{"formula": "K₂LiAl₃F₁₂ (potassium lithium aluminum fluoride)", "sg": "R3̄m", "xc": "r²SCAN", "density [g/cm³]": 2.80, "energy above competing phases [meV/atom]": 22, "cohesive energy [eV/atom]": 5.01}
{"formula": "HgPt₂Se₃ (mercury platinum selenide)", "sg": "R3̄m", "xc": "r2SCAN+rVV10", "density [g/cm³]": 9.39, "energy above competing phases [meV/atom]": 55, "cohesive energy [eV/atom]": 3.88, "measured": "HgPt2Se3 (jacutingaite, P-3m1): density 10.9 g/cm³ (synthetic)"}
{"formula": "Ag1 O6 P2", "sg": "Pmc2₁", "xc": "r²SCAN", "formation energy [eV/atom]": -1.76}
{"formula": "W₂CoB₂ (tungsten cobalt boride)", "sg": "P4/mbm", "xc": "r²SCAN", "magnetic moment [μB/atom]": 0.00}
{"formula": "LiNi4ZnGe2", "sg": "R-3m", "xc": "r²SCAN", "calculated band gap [eV]": 0.00}
{"formula": "NaSnP", "sg": "P63mc", "xc": "optB86b-vdW", "formation energy [eV/atom]": -0.31}
{"formula": "KYbV2O7", "sg": "C2", "xc": "PBEsol", "energy to lift an f electron into the empty bands, in the Hubbard-I limit [eV]": 6.7}
{"formula": "Bi1 O1 Se1", "sg": "C2/m", "xc": "HSE06", "calculated band gap [eV]": 1.15}
{"formula": "filled skutterudite YbCo₄P₁₂", "xc": "r²SCAN", "volume [Å³/atom]": 13.7}
{"formula": "CaCuAs (calcium copper arsenide)", "sg": "P6₃/mmc", "xc": "HSE06", "calculated band gap [eV]": 0.52}
{"formula": "PbHfO₃ (lead hafnium oxide)", "sg": "R3c", "case": "gap: HSE06, wavelength: 589, thickness: 500", "xc": "r2SCAN with independent particles and HSE06's gap, at 589 nm", "refractive index at 589 nm, if that lies below the direct gap": 2.36, "birefringence at 589 nm, if that lies below the direct gap": 0.022}
{"formula": "B1 Na1 O2", "sg": "P2₁/c", "xc": "r2SCAN+rVV10", "calculated least direct gap [eV]": 5.83}